[rev-vdW-DF2] reaction Cu(dmap)2* → Cu(dmap)* + dmap* on Al-terminated θ-CuAl2(001) precovered with 16.4 H per nm², 1.83 nm² cell, dmap: 1-dimethylamino-2-propoxide (remark: this method missed its lab check on clean surfaces' barriers; the surface itself rearranges; a bond is so stretched that an adsorbate may be little more than its pieces; the layer rearranges into a higher form than its reference, and a lower one may exist; an adsorbed state may be short-lived; it may split as it lands; may include a further rebuilding of the surface): forward activation barrier from the adsorbed reactant = 0.09 eV
[optB88-vdW//rev-vdW-DF2] reaction Al(C2H5)3* → Al(C2H5)2* + C2H5* on Al/Sc-terminated Al3Sc(111) precovered with 2.5 acac per nm², 2.03 nm² cell, acac: acetylacetonate (remark: the same calculation in rev-vdW-DF2 missed its lab check on clean surfaces' barriers; the layer rearranges into a higher form than its reference, and a lower one may exist): forward activation barrier from the adsorbed reactant = 0.62 eV
[RPBE//rev-vdW-DF2] the reaction HCHO* → CH2* + O* on Ir(111) precovered with 1.9 (EtCp) per nm², 1.61 nm² cell: forward activation barrier from the adsorbed reactant = 1.18 eV
[RPBE//rev-vdW-DF2] the reaction Rh(acac)(CO)2* → Rh(CH3C(O)CHC(CH2)O)(CO)2* + H* on Rh(111) precovered with 5.1 C2H5 per nm², 1.57 nm² cell, acac: acetylacetonate (remark: the barrier may be too high, as the path starts above the reactants' lowest state; the reactant is unbound in this method, so this means little): forward activation barrier from the adsorbed reactant = 3.07 eV
[optB88-vdW//rev-vdW-DF2] the reaction Co(CH2CHCH2)(CO)3* → Co(CH2CHCH)(CO)3* + H* on Si-terminated CoSi2(111) precovered with 8.1 H per nm², 1.49 nm² cell (remark: the same calculation in rev-vdW-DF2 missed its lab check on clean surfaces' barriers; the layer has a lower arrangement that the search missed; the barrier may be far too high, as the path may not begin at the reactant's lowest pose): forward activation barrier from the adsorbed reactant = 1.14 eV
[rev-vdW-DF2] formation of Al(CH3CH(CH2)CH3)2* and F* from Al(CH3CH(CH2)CH3)2F* on the NiAl(100) slab terminated by Al atoms (remark: this method missed its lab check): forward activation barrier from the adsorbed reactant = 0.50 eV, E_TS − E(gas-phase reactant) = -1.91 eV
[r²SCAN+rVV10//rev-vdW-DF2] the reaction SiFI2* → SiFI* + I* on Ni/Si-terminated NiSi(010) (axes b < a < c) (remark: the same calculation in rev-vdW-DF2 missed its lab check): forward activation barrier from the adsorbed reactant = 0.09 eV
[r²SCAN+rVV10//rev-vdW-DF2] bond-breaking step that turns adsorbed CHCCHCHCHC into adsorbed CCHCHCHCC plus hydrogen adatom on Al/Ru-terminated RuAl(110) (remark: the same calculation in rev-vdW-DF2 missed its lab check; the slab's lower magnetic state isn't used): forward activation barrier from the adsorbed reactant = 1.00 eV
[optB88-vdW//rev-vdW-DF2] the reaction RuOF4* → RuOF3* + F* on Ru(0001) precovered with 5.9 CH3 per nm², 1.02 nm² cell (remark: the same calculation in rev-vdW-DF2 missed its lab check on clean surfaces' barriers; the saddle has no imaginary mode on a rigid slab): forward activation barrier from the adsorbed reactant = 0.38 eV, transition-state destabilization relative to the clean surface, both energies referenced to the gas (positive = less stable) = 0.17 eV
[rev-vdW-DF2] the reaction Si3H8* → SiH3SiH2SiH2* + H* on Si-terminated tetragonal WSi2(112) precovered with 8.0 Cl per nm², 1.24 nm² cell (remark: this method missed its lab check on clean surfaces' barriers; the surface itself rearranges; the layer rearranges into a lower form than its reference; the layer has a lower arrangement that the search missed; counts from the reactant's rearranged layer; the top may be too high, as its layer is in a higher form than the reactant's; may include a further rebuilding of the surface): forward activation barrier from the adsorbed reactant = 0.71 eV
[rev-vdW-DF2] the reaction Mo(Cp)* → Mo* + (Cp)* on Mo/Si-terminated tetragonal MoSi2(110) (remark: this method missed its lab check; DFT didn't follow the whole path): forward activation barrier from the adsorbed reactant = 2.09 eV
[RPBE//rev-vdW-DF2] the reaction SiHCl3* → SiCl3* + H* on Ni-terminated δ-Ni2Si(100) (axes b < a < c) precovered with 5.7 CO per nm², 1.05 nm² cell (remark: the layer rearranges into a higher form than its reference, and a lower one may exist; it may split as it lands; the reactant is unbound in this method, so this means little): forward activation barrier from the adsorbed reactant = 0.09 eV
[r²SCAN+rVV10//rev-vdW-DF2] SiH3CH3* dissociation to CH3* and SiH3* on the Si-terminated Mo3Si(110) surface at a precoverage of 8.9 Cl nm⁻², 1.35 nm² cell (remark: the same calculation in rev-vdW-DF2 missed its lab check on clean surfaces' barriers; the layer rearranges into a higher form than its reference, and a lower one may exist): forward activation barrier from the adsorbed reactant = 3.01 eV, activation energy of the reverse reaction from the separately adsorbed products = 1.38 eV, E_TS − E(gas-phase reactant) = 2.71 eV
[rev-vdW-DF2] the reaction HCOOH* → HCOO* + H* on Mo(110) precovered with 1.7 (CH3)3CN per nm², 1.75 nm² cell (remark: this method missed its lab check on clean surfaces' barriers; further bonds break past the saddle): forward activation barrier from the adsorbed reactant = 0.44 eV, activation energy of the reverse reaction from the separately adsorbed products = 1.72 eV
[r²SCAN+rVV10//rev-vdW-DF2] MoOI(ads) → MoO(ads) + I(ads) on Si-terminated Mo5Si3(110) (remark: the same calculation in rev-vdW-DF2 missed its lab check): forward activation barrier from the adsorbed reactant = 1.74 eV
[optB88-vdW//rev-vdW-DF2] reaction Al(Me-amd)(C2H5)2* → Al(Me-amd)(C2H5)* + C2H5* on Al-terminated Ni2Al3(10-11), Me-amd: N,N'-dimethylacetamidinate (remark: the same calculation in rev-vdW-DF2 missed its lab check; further bonds break past the saddle): forward activation barrier from the adsorbed reactant = 0.78 eV, E_TS − E(gas-phase reactant) = -1.67 eV